Simulation summary

formula & symmetry & case & method & result \\
\hline
tetragonal RhBe16Sn7Ge8As32 & P-4, #81 & - & r2SCAN & volume 20.8 Å³ per atom \\
Al4Bi3As & I-42m & - & HSE06 & computed least direct gap 0.76 eV; computed band gap with spin-orbit coupling 0.24 eV \\
W9C4 & R32 & (10-12) surface & r2SCAN & surface energy 3.19 J/m² \\
CdZnSe2 & P-4m2 & - & DD-RSH-CAM with spin-orbit coupling & computed excess of the least direct gap over the band gap by DD-RSH-CAM 0.00 eV \\
monoclinic SrP3 & C2/m, #12 & - & r2SCAN & shear modulus 30 GPa; Young's modulus 74 GPa \\
orthorhombic SrCa2O3 & Immm, #71 & - & HSE06 & computed band gap 5.06 eV \\
tetragonal AgZn2GaS4 & I-42m, #121 & - & HSE06+D3 & volume 20.0 Å³ per atom \\
orthorhombic Ta3GeN & Cmcm, #63 & - & r2SCAN & formation energy -0.70 eV per atom \\
tetragonal YPd4Si2(100) slab & P42/mnm, #136 & - & r2SCAN & work function 3.28 eV \\
orthorhombic LiCo2Ni5 & Fmm2, #42 & - & r2SCAN & largest atomic moment 2.01 μB; magnetisation 0.97 T; size of the spin polarisation at Fermi level 62 %; lead of parallel spins over the best other order 68 meV per magnetic atom \\
triclinic RbBa7W8O32 & P1, #1 & - & B3LYP & computed band gap 1.74 eV \\
chalcopyrite GaAlAs2(110) slab & - & - & r2SCAN & surface energy 0.78 J/m² \\
Ba5Si8O21 & C2/c & N on O's site & the study of a defect (r²SCAN, against HSE06's band edges) & defect's formation energy in mid-gap, under the growth that favours it 1.62 eV \\
tetragonal Sc2CoIn & P4/mmm, #123 & - & r2SCAN & volume 19.1 Å³ per atom \\
cubic PdAl & P213, #198 & - & r2SCAN & mean energy of a set of vacancies 1.69 eV \\
orthorhombic Al2SnO4 & Ama2, #40 & point defect Na_i & the study of a defect in DD-RSH-CAM (with r²SCAN's lattice and size correction) & defect's donor level by DD-RSH-CAM, below the conduction-band bottom 1.01 eV; defect's acceptor level by DD-RSH-CAM, above the valence-band top 4.89 eV; defect's deepest level by DD-RSH-CAM, from the nearer band edge 1.01 eV \\
hexagonal Co3Ga & P63/mmc, #194 & dilute limit of Cu doping & r2SCAN & heat of solution of Cu 0.02 eV; heat of solution of Cu at saturation 0.02 eV; change of volume by one atom of Cu -2.7 Å³; excess of the heat at saturation over that from the element 0.00 eV \\
pyrochlore Sm2Hf2O7 & - & - & r2SCAN & volume 13.5 Å³ per atom \\
Ti4SiC2 & Cmcm & - & r2SCAN & density 4.55 g/cm³; energy above competing phases 47 meV/atom; cohesive energy 6.40 eV/atom; states at Fermi level 0.43 per eV per atom \\
orthorhombic LiCdAsO4 & Cmcm, #63 & - & r²SCAN+rVV10 & formation energy -1.71 eV per atom \\
orthorhombic V2O5 & Pnma, #62 & point defect S_V & the study of a defect in HSE06 (in r²SCAN+rVV10's lattice) & defect's donor level by HSE06, below the conduction-band bottom 1.21 eV; defect's deepest level by HSE06, from the nearer band edge 1.21 eV \\
orthorhombic Sm2PdO4 & Cmce, #64 & - & HSE06 & formation energy -2.72 eV per atom \\
zinc-blende CdSe & F-43m & - & the study of doping limits (r²SCAN, against HSE06's band edges) & p-type doping limit above the valence-band top -0.16 eV; n-type doping limit below the conduction-band bottom -1.00 eV; lower doping limit -1.00 eV \\
cubic TlPd3O4 & Fm-3m, #225 & - & r2SCAN & formation energy -0.73 eV per atom \\